Simulation summary

| compound | case | theory | remark | result |
|---|---|---|---|---|
| gaseous PO(OMe)2 | name: dimethoxooxophosphorus | ωB97X-D3(BJ) | - | zero-point energy 2.462 eV |
| gaseous InMe2(OH2)⁺ | singlet, cation of: aquadimethylindium | ωB97X-D3(BJ) | - | zero-point energy 2.637 eV |
| gaseous Ge(NMe2) | name: (dimethylamido)germanium | ωB97X-D3(BJ) | - | zero-point energy 2.244 eV |
| gaseous iBu⁻ | singlet, anion of: isobutyl radical | ωB97X-D3(BJ) | - | zero-point energy 3.145 eV |
| gaseous FNO2 | name: nitryl fluoride | ωB97X-D3(BJ) | - | zero-point energy 0.385 eV |
| gaseous ReO2Cl3⁻ | doublet, anion of: trichlorodioxorhenium | ωB97X-D3(BJ) | - | zero-point energy 0.277 eV; lowest harmonic wavenumber 98 cm-1; highest harmonic wavenumber 1057 cm-1 |
| gaseous ZnH(NMe2)⁻ | doublet, anion of: (dimethylamido)hydridozinc | ωB97X-D3(BJ) | the ion is at best metastable | zero-point energy 2.309 eV |
| gaseous RhHF2⁺ | quartet, cation of: difluorohydridorhodium | ωB97X-D3(BJ) | - | zero-point energy 0.295 eV |